Computed values

perovskite RuPrO3 by r2SCAN meta-GGA => shear modulus 63.7 GPa, modulus of elasticity in tension 173 GPa, Poisson ratio 0.35, volumetric mass density 7.75 g/cm³, bulk modulus (K) 194 GPa, universal elastic anisotropy index 0.86
cubic BiGa8As7 (F-43m, #216) by r2SCAN meta-GGA => shear modulus 43.3 GPa, modulus of elasticity in tension 107 GPa, Poisson ratio 0.23, volumetric mass density 5.63 g/cm³, bulk modulus (K) 66.7 GPa, universal elastic anisotropy index 0.42
tetragonal AlScY2C (P4/mmm, #123) by r2SCAN meta-GGA => shear modulus 74.1 GPa, modulus of elasticity in tension 174 GPa, Poisson ratio 0.18, volumetric mass density 4.02 g/cm³, bulk modulus (K) 89.8 GPa, universal elastic anisotropy index 0.06
orthorhombic AuPd6Mn2 (Fmmm, #69) by r2SCAN meta-GGA => shear modulus 51.4 GPa, modulus of elasticity in tension 139 GPa, Poisson ratio 0.35, volumetric mass density 11.5 g/cm³, bulk modulus (K) 159 GPa, universal elastic anisotropy index 2.0